r²SCAN+rVV10 predicts that Au2Sn3 in #62 has a shear modulus G of 26 GPa and a Young's modulus of 70 GPa.
r²SCAN gives ZrBi2 in #58 a formation energy from the elements of -0.35 eV atom⁻¹.